First-principles data

r2SCAN on HSE06 geometries predicts that a cobalt-for-gallium substitution (Co_{Ga}) in InGaZnO4 (space group P2/m) (Ga and Zn ordered in rows, charge -1, spin 3/2, about Cs symmetry, nucleus: Ga with 5 O at 1.85 to 2.20 Å, 3.31 Å from the atom with the most spin, mean of 2 alike) has a net spin on the atom (in its Voronoi cell) of 0.004 electrons.
r²SCAN gives He trapped at a vacancy of Ti in TiAl (space group P4/mmm) (He next to 4 Ti and 8 Al) (remark: run without spin, though r2SCAN would give the crystal moments) a vibrational energy ħω of He in the fixed host (lowest of three modes) of 42 meV, a vibrational energy ħω of He in the fixed host (middle of three modes) of 42 meV and a vibrational energy ħω of He in the fixed host (highest of three modes) of 49 meV.